Simulation summary

Within rev-vdW-DF2, SiCl₂(ads) on clean Cu(111) (coverage 1.14 per nm², intact) (remark: at best metastable, as a reacted form is lower in r2SCAN+rVV10) is found to have a shortest bond from adsorbate Si to surface Cu of 2.29 Å.